formula; case; method; remark; proton diffusivity relative to that of the deuteron at 100 °C
interstitial H in amorphous In-Ga-Zn oxide (In:Ga:Zn = 2:1:1); 171-atom sample no. 8; r2SCAN + transition-state theory; "a learned potential made the glass; not checked against measurements"; 2.0